First-principles data

Compound	Space group	System	Theory	Remark	Result
Tl2Hf3Mg3	Amm2	neutral Tl vacancy (VTl) (site 1 of 2), 32-atom supercell, elemental reference states	LDA	-	formation energy 2.61 eV
ZrHf3S7Se	P1	vanadium substitutional on Hf (site 2 of 3), 1 out of 6	PBE+D3(BJ)	-	unit-cell parameter a 3.589 angstrom; unit-cell edge length b 6.216 angstrom; c-axis lattice parameter 12.06 angstrom; avg. dopant–NN distance (6 neighbors) 2.430 angstrom; relative change in mean atomic volume -2.968 %
ReVSi4	C2/m	-	PBEsol	without LO-TO splitting	highest phonon wavenumber at q = 0 (without LO–TO splitting) 470 cm^-1
L12 Pd3Lu	-	(111) slab, 9.3 Å thick	PBE	-	density of electronic states g(E) within roughly 0.2 eV on either side of the Fermi level 0.539 states/eV per atom
2H-SiC	P63mc	Ga substituting for Si, 1 in 18	PBE+D3	doubtful	total magnetic moment per cell 0.255 μB; largest local magnetic moment (spin contribution) 0.037 μB
GaYO3	C2/m	(001) slab, 6.0 Å thick	PBE	-	CBM depth below vacuum 4.13 eV
ordered Sc0.5Al0.5N	R-3m	(10-10) slab, 5.3 Å thick	HSE06	-	IP 5.06 eV
ilmenite-type sodium metaniobate	R-3	(10-11) slab, 4.5 Å thick	PBE	-	CBM depth below vacuum 2.57 eV
PtSnS3Se	Pm	-	PET-OMAD-S+D3(BJ) (machine-learned potential)	-	incompressibility 60 GPa
Bi4SeS5	P21/m	-	PBE	doubtful	hole effective mass mh* harmonically averaged over directions 0.952 m₀
Al2NP	P-4m2	(100) surface, 12.4 Å film	PBEsol+D3	-	theoretical E_gap 0.52 eV
PtCs2Cl3I3	R3m	(11-20) slab, 4.0 Å thick	PBEsol	-	IP 5.61 eV
NbTiSi2	Immm	As substitutional on Si (AsSi), 25% As-doped, at a (001) biaxial strain of +0.5% (ordered structure's axes)	rSCAN	-	density of electronic states g(E) within roughly 0.4 eV on either side of the Fermi level 0.482 states/eV per atom
NbMnLiO4	P4322	-	PBE	-	largest local magnetic moment (spin contribution) 4.401 μB
MoW3S2O6	Cm	-	LDA	doubtful: it includes the strain energy of another functional's geometry	formation energy per atom -2.00 eV atom⁻¹
ordered Zr0.75Ti0.25C	Pm-3m	neutral Ti-on-Zr antisite defect (TiZr), 32-atom supercell, elemental reference states	LDA	doubtful: it includes the strain energy of another functional's geometry	formation energy 0.72 eV